Relaxed structures from a DFT study of the gas-phase protolysis Al(CH3)2Cl + H2O2 → Al(CH3)(OOH)Cl + CH4

They can include metastable forms and fragments. Learned potentials proposed many of the starting structures.

A free molecule (1 Al, 1 C, 1 Cl, 4 H and 2 O atoms, singlet), relaxed in ωB97X-D3(BJ):
9
pbc="F F F"
Al -0.483 0.182 -0.172
C 0.423 -0.963 1.084
H 0.597 -1.964 0.659
H 1.392 -0.539 1.39
H -0.185 -1.101 1.994
Cl -2.151 -0.486 -1.274
O -0.232 1.942 -0.228
O 0.557 1.317 -1.33
H 0.081 1.612 -2.124

The products' complex (1 Al, 2 C, 1 Cl, 8 H and 2 O atoms, singlet), relaxed in ωB97X-D3(BJ):
14
pbc="F F F"
Al 0.136 -0.238 -0.868
C -1.126 1.014 1.488
H -0.038 0.936 1.634
H -1.58 1.362 2.426
H -1.559 0.032 1.242
C 0.976 -1.614 0.188
H 1.855 -1.231 0.73
H 1.313 -2.443 -0.457
H 0.277 -2.041 0.925
Cl -1.711 -0.57 -1.839
O 1.274 0.635 -2.189
H 0.777 1.008 -2.935
O 0.757 1.417 -1.033
H -1.351 1.734 0.689
